{"formula": "wurtzite tin carbide", "xc": "DFT (r2SCAN)", "cell volume per atom [Å3/atom]": 16.0}
{"formula": "B2 RuAl", "sg": "Pm-3m", "case": "(110) surface, 8.4 Å film", "xc": "DFT (PBEsol)", "mean density of states in a window of roughly ±0.2 eV centred on E_F [states/eV per atom]": 0.862}